Task: estimate the WC result for WTaC2 (R-3m).
Answer: N(E) within ~0.2 eV of E_F 0.370 states/eV per atom and average Fermi velocity 7.493 10⁵ m/s

Task: estimate the DFT-PBEsol result for InPd5As (P4/mmm) (+3% biaxial strain in the (001) plane).
Answer: N(E) within ~0.2 eV of E_F 0.202 states/eV per atom, E_strain 19.24 meV per atom and avg. in-plane stress (+ = tension) 6.110 GPa

Task: estimate the r²SCAN+rVV10 result for WNbSe3Te (P3m1).
Answer: N(E) within ~0.2 eV of E_F 0.540 states/eV per atom

Task: estimate the DFT-PBEsol result for Sn8AuCo (C222) (-2% uniaxial strain along [100]).
Answer: N(E) within ~0.2 eV of E_F 0.395 states/eV per atom, E_strain 3.063 meV per atom and uniaxial tensile stress (negative in compression) -2.103 GPa

Q: What does DFT-r2SCAN give for Mo3NbTaW (Cmm2)?
A: The N(E) within ~0.2 eV of E_F is 0.488 states/eV per atom.

Task: estimate the DFT-PBE result for Co2ZrSi2 (I4/mmm) (-2% biaxial strain in the (001) plane).
Answer: N(E) within ~0.2 eV of E_F 0.468 states/eV per atom, E_strain 12.49 meV per atom and avg. in-plane stress (+ = tension) -7.557 GPa

Task: estimate the AM05 result for TiN (-0.75% biaxial strain in the (001) plane).
Answer: N(E) within ~0.2 eV of E_F 0.394 states/eV per atom, average Fermi velocity 7.461 10⁵ m/s, E_strain 2.155 meV per atom and avg. in-plane stress (+ = tension) -5.352 GPa

Q: What does DFT (LDA) give for SnAg (Pm-3m)?
A: The N(E) within ~0.2 eV of E_F is 0.371 states/eV per atom.

Q: What does rev-vdW-DF2 give for W2ZrN3 (P-3m1)?
A: The N(E) within ~0.2 eV of E_F is 0.465 states/eV per atom.

Q: What does DFT-r2SCAN give for NbVCSi (R3m)?
A: The N(E) within ~0.2 eV of E_F is 0.892 states/eV per atom and the average Fermi velocity is 3.548 10⁵ m/s.

Q: What does SCAN give for TiAl2 (Cmmm) (+5.4% shear strain between [010] and [100])?
A: The N(E) within ~0.2 eV of E_F is 0.396 states/eV per atom.

Task: estimate the LDA (VWN) result for YbAu2In (Fm-3m) (-0.75% biaxial strain in the (111) plane).
Answer: N(E) within ~0.2 eV of E_F 1.153 states/eV per atom and average Fermi velocity 3.378 10⁵ m/s

Task: estimate the GFN1-xTB (tight binding) result for NbSSe (R3m).
Answer: N(E) within ~0.2 eV of E_F 1.432 states/eV per atom and average Fermi velocity 1.225 10⁵ m/s

Q: What does DFT-r2SCAN give for NiCo2Si6 (P-3m1) (at 8 GPa)?
A: The N(E) within ~0.2 eV of E_F is 0.201 states/eV per atom.

Q: What does DFT-PBE give for Mo3NbC2N2 (P3m1) (+1.2% biaxial strain in the (0001) plane)?
A: The N(E) within ~0.2 eV of E_F is 0.295 states/eV per atom, the E_strain is 6.192 meV per atom and the avg. in-plane stress (+ = tension) is 7.699 GPa.

Q: What does DFT-r2SCAN give for PbFe2BaO6 (P4/mmm) (-2.4% biaxial strain in the (001) plane, other dimensions held)?
A: The N(E) within ~0.2 eV of E_F is 0.188 states/eV per atom, the spin polarization near E_F is 6.96 % and the maximum spin magnetic moment on a single atom is 3.238 μ_B.